Calculated properties

## Hf4Se3S5 (Cm), sheet, 1 layer
r2SCAN+rVV10 results
E_vac − E_CBM: 5.19 eV

## Zn2SeTe (P3m1), (11-20) face, film thickness 6.3 Å
DFT (PBE) results
E_vac − E_CBM: 3.60 eV

## MgSiO3 ilmenite, (11-20) face, film thickness 7.1 Å
DFT-LDA results
E_vac − E_CBM: 3.37 eV

## MgCd2O3 (P-3m1), (10-10) face, film thickness 5.6 Å
PBE0@PBE results
E_vac − E_CBM: 4.57 eV

## Al5GaAs6 (P31m), (10-10) face, film thickness 18.2 Å
DFT (PBEsol) results
E_vac − E_CBM: 3.99 eV

## BiSbTe3, sheet
PW91 results
E_vac − E_CBM: 4.40 eV

## In2PAs (R3m), (11-20) face, film thickness 8.6 Å
DFT-LDA results
E_vac − E_CBM: 4.23 eV

## HfPtSSe3 (Cm), sheet, 2 layers
PBE+D3(BJ) results
remark: doubtful
E_vac − E_CBM: 4.80 eV

## 3R-MoSSe (R3m), sheet, 3 layers
optB86b-vdW results
remark: doubtful
E_vac − E_CBM: 3.77 eV

## Cd2Sn3O8 (C2/m), (100) surface, 10.6 Å film
SCAN results
E_vac − E_CBM: 4.44 eV

## WMoS4 (Cm), 2D form, 2-layer
optB88-vdW results
remark: doubtful
E_vac − E_CBM: 4.39 eV

## CdSe (P63/mmc), (11-20) surface, 4.1 Å film
DFT (PBEsol) results
E_vac − E_CBM: 4.76 eV
lab value: CdSe (hexagonal, P63mc): electron affinity 4.95 eV

## Sn4TeS3Se4 (P3m1), 2D form, 1-layer slab
HSE06@PBE results
E_vac − E_CBM: 5.06 eV

## Al3As2Sb (P3m1), (11-20) face, film thickness 4.2 Å
DFT (PBE) results
E_vac − E_CBM: 3.68 eV

## ZrTeSe, sheet
HSE06 hybrid DFT results
E_vac − E_CBM: 4.77 eV

## GaS (R-3m), sheet, 1 layer
PBE+D3(BJ) results
E_vac − E_CBM: 3.84 eV